Calculated properties

According to HSE06 at r²SCAN's lattice, a pair made of a substitutional B impurity at the Al site and a substitutional C impurity at the N site in wurtzite AlN (space group No. 186) (charge +2, Cs symmetry, local vibrational mode: the 2nd highest of 2) has a harmonic wavenumber of 1030 cm-1.
According to r²SCAN+rVV10, the band of the bend of OH bonded to Si (mixed with the motion of the slab's own bonds; Si-O stretch of OH bonded to Si; the lower in wavenumber of 2 such; 2 modes per cell) at the reacting site before the step O-HfCl3* + O → O-HfOCl2* + Cl (earlier: HfCl4 binds at O-H and loses Cl as HCl) on OH-terminated α-cristobalite SiO2(101) with 4.9 single Si-OH groups per nm² (1.6 nm² surface cell) (remark: such values missed their lab check in r2SCAN+rVV10; less sure, as it couples to atoms that were held) has a harmonic wavenumber (intensity-weighted mean) of 861 cm-1.
According to PBEsol, the band of the Si-Ge stretch of GeH3 bonded to Si (mixed with the motion of the slab's own bonds; one mode per cell) at the reacting site after the step Ge2H6(g) → GeH3* + GeH3* (at the two atoms of one dimer (bare Si and bare Ge)) on otherwise H-passivated Si(001)-(2×1) surface (2.4 nm² surface cell) (remark: the product may have lower forms; less sure, as it couples to atoms that were held) has a harmonic wavenumber of 403 cm-1.
At the PBEsol level, the band of the bend of CH bonded to two C and Ru (mixed with the bend of CH bonded to two C; the 2nd highest in wavenumber of 6 such; one mode per cell) at the reacting site before the step C5H5* + H* → CpH (earlier: CpH dissociates at a bond to H) on Ru(0001) (clean) (1.0 nm² surface cell) (remark: such values missed their lab check in r2SCAN+rVV10) shows a harmonic wavenumber of 1181 cm-1.
According to HSE06 at r²SCAN's lattice, a pair made of a substitutional Al impurity at the Mg site and a substitutional B impurity at the Mg site in B1 MgO (charge +1, Cs symmetry, local vibrational mode: the highest of 3) (remark: its lab check passed, but had no case like this) has a harmonic wavenumber of 785 cm-1.
At the PBEsol at r²SCAN's lattice level, Na on Ga's site in wurtzite GaN (space group P63mc) (charge -2, C3v symmetry, local vibrational mode: the 2nd highest of 7, mostly of atoms other than the defect's Na) (remark: may lie within the host's longitudinal optical band) shows a harmonic wavenumber of 749 cm-1.
According to rev-vdW-DF2, the band of the symmetric N-H stretch of NH2 bonded to Si (one mode per cell) at the reacting site before the step N-H* + N-Hf(NH2)3* → (N)2Hf(NH2)2* + NH3 (earlier: HfCl4 binds at N-H and loses Cl as HCl, then NH3 replaces the grafted group's Cl with NH2, releasing HCl (three times)) on β-Si3N4(0001) with 6.0 NH2/nm² and 6.0 NH/nm² (1.5 nm² surface cell) (remark: such values missed their lab check in r2SCAN+rVV10) has a harmonic wavenumber of 3367 cm-1.
According to PBEsol at r²SCAN's lattice, a substitutional P impurity at the O site in wurtzite ZnO (space group No. 186) (charge 0, Cs symmetry, local vibrational mode: the highest of 3, in a phonon gap) (remark: its lab check passed, but had no case like this; may depend on the cell's size and k-points) has a harmonic wavenumber of 345 cm-1.